Computed values

DFT-r2SCAN run on Hf5Al3C (P63/mcm) finished: net moment = 0.0 μB per atom
DFT-r2SCAN run on scandium indium sulfide Sc3InS6 (R3, rhombohedral) finished: net moment = 0.0 μB per atom
DFT-r2SCAN run on ScV2O4 (Cmmm) finished: net moment = 0.0 μB per atom
DFT-r2SCAN run on RbSc2Hf4TiN8 (R-3m, rhombohedral) finished: density = 8.87 g/cm³, energy above competing phases = 43 meV/atom, cohesive energy = 6.67 eV/atom, states at Fermi level = 0.22 per eV per atom
r²SCAN+rVV10 run on Sr3SiO5 (P4/ncc, tetragonal) finished: shear modulus = 55 GPa, Young's modulus = 131 GPa
DFT-HSE06 run on Ni-Cu compound Ni7Cu5 (P6_3, hexagonal) finished: calculated band gap = 0.0 eV
DFT-r2SCAN run on Nb-Ag compound Nb3Ag (P4/nmm, tetragonal) finished: density = 8.99 g/cm³, cohesive energy = 5.46 eV/atom, states at Fermi level = 0.769 per eV per atom
QSGW with the vertex run on AgIn3Te2Se3 (P1, triclinic) finished: band gap by QSGW with the vertex = 1.46 eV, least direct gap by QSGW with the vertex = 1.46 eV